Crystal; Symmetry; Case; Theory; Shortest sulfur-copper distance [angstrom]; off-center displacement of S [angstrom]
cubic Cu; No. 225; Cl_Cu–S_Cu defect pair, separated by 4.62 Å, their lattice sites by 4.37 Å, 2 host atoms adjacent to both, 108-site supercell; r2SCAN; 2.52; 0.07